DFT results

a Ga4NiTi5(110) slab (space group P4/mmm, #123) (7.8 Å thin film) was studied in r2SCAN+rVV10 (remark: doubtful), where its density of states within about 0.2 eV of the Fermi level equals 1.013 states/eV per atom.

a BaGa2InZn(100) slab (space group Imm2, #44) (11.3 Å thin film) was studied in DFT (PBEsol), where its work function equals 3.54 eV.

Within mBEEF, AsBiSb2U2 (space group P-4m2, #115) (remark: doubtful: the cells may be in different spin or electronic states, so their differences needn't come from the stated change) is found to have a density of states within about 0.4 eV of the Fermi level of 1.341 states/eV per atom, a spin polarisation near the Fermi level of 67.13 % and a largest spin moment on one atom of 1.986 μB.

Within hybrid DFT (HSE06), cadmium incorporated on the indium sublattice (site 1 of 2) in AlAs3In2 (space group P63mc, #186) (1-in-16 replacement) (remark: doubtful: it includes the strain energy of another functional's geometry) is found to have a substitution energy of 1.09 eV.

Tungsten incorporated on the manganese sublattice in a sheet of MgMn2O8 (1-in-6 replacement) was studied in mTASK (remark: doubtful: the run may have ended in a false, metastable or unconverged electronic or spin state), where its work function equals 8.64 eV.

A neutral He interstitial in KAgZrF6 (space group P312) (27-atom cell) was studied in rMS-RPBEl, where its calculated widest gap near the Fermi level equals 3.938 eV and its calculated gap between filled and empty levels equals 3.938 eV.

Within DFT (r2SCAN), NbW2 (space group P21/m, #11) is found to have a lattice constant a of 3.204 Å, a lattice constant b of 4.529 Å, a lattice constant c of 7.010 Å, a density of 15.45 g/cm³, a mean distance to the nearest neighbour of 2.738 Å and a mean distance from Nb to its 8 nearest neighbours of 2.794 Å.

Within TASK, a NbSbSi(100) slab (space group P4/nmm, #129) (7.3 Å thin film) is found to have a density of states within about 0.2 eV of the Fermi level of 0.568 states/eV per atom.

Be2CdS2Se (space group Cc, #9) was studied in DFT (PBEsol), where its energy of mixing from CdBe2S3 and CdBe2Se3 in the Cc structure equals 15.61 meV/atom.

A (100)-oriented film of ordered Ba0.5Sr0.5Au2 (t_film ≈ 7 Å, surface ∥ parent {11-20}_hex, Ni replacing the outermost Au) was studied in vdW-DF-C09, where its magnetic moment equals 0.18 μB per atom.

an ordered In0.8Al0.2P0.2Sb0.8(100) slab (space group Imm2, #44) (8.9 Å thin film) was studied in HISS (remark: doubtful: this k-mesh is coarse for a metal), where its ionization energy equals 5.31 eV.

Within DFT (PBEsol), Co4CrFe3Mn3Si5 (space group R3m, #160) (remark: doubtful) is found to have a volume of 10.6 Å³ per atom.

Bismuth incorporated on the manganese sublattice (site 1 of 2) in Cs2Mn3Se4 (space group Ibam, #72) (1-in-12 replacement) was studied in vdW-DF2 (remark: not the ground state), where its net spin moment of the cell equals 54 μB and its largest spin moment on one atom equals 4.274 μB.

Mn substituting for Ta in TaTe4 (space group C2/c) (1 in 6) was studied in DFT (LDA) (remark: doubtful: the moment doesn't fit the electron count, so bands are partly filled on this k-mesh), where its net spin moment of the cell equals 3.41 μB and its largest spin moment on one atom equals 3.296 μB.

Phosphorus incorporated on the nitrogen sublattice (next to 3 Ga and 1 In) in AsGa3InN3 (space group Cm, #8) (1-in-12 replacement) was studied in DFT (r2SCAN), where its substitution energy equals -0.23 eV.

Within DFT (PBEsol), the (010) surface of Ti2TaNb3 (space group P-1) (10.7 Å film) is found to have a surface energy of 2.42 J/m².

Within DFT (LDA), I substituting for Te in InGa3TeSe3 (space group P3m1) (1 in 4) (remark: doubtful: it includes the strain energy of another functional's geometry) is found to have a substitution energy of 0.15 eV.

Within hybrid DFT (HSE06), a neutral P-on-Al antisite in NiAs-type AlP (space group P63/mmc) (72-atom cell, P-rich) (remark: doubtful: it includes the strain energy of another functional's geometry) is found to have a formation energy of 0.87 eV.

Arsenic incorporated on the gold sublattice in AuPd3Te8 (space group C2/m, #12) (1-in-4 replacement) was studied in DFT (r2SCAN), where its lattice constant a equals 10.48 Å, its lattice constant b equals 8.181 Å, its lattice constant c equals 8.811 Å, its mean distance from the doped site to its 6 nearest neighbours equals 2.863 Å and its change in volume per atom equals -0.090 %.

Within DFT (r2SCAN), Sc5Sb2As2S (space group Imm2) is found to have a formation energy of -1.47 eV per atom.

A sheet of ZrSe2 (space group P63mc) (1 layer) was studied in rev-vdW-DF2, where its electron effective mass equals 0.36 electron masses.

Within PBEsol+D3(BJ), the (010) surface of SrCuBiS3 (space group P21/m) (5.9 Å film) is found to have an ionization energy of 4.31 eV.

A neutral Ir-on-Ge antisite (site 1 of 2) in SrLaIr4Ge4 (space group P4/mmm) (30-atom cell) was studied in DFT (LDA), where its density of states within about 0.4 eV of the Fermi level equals 0.406 states/eV per atom.

B2Ba2CaS6 (space group C2/m, #12) was studied in hybrid DFT (HSE06), where its formation energy equals -1.52 eV per atom.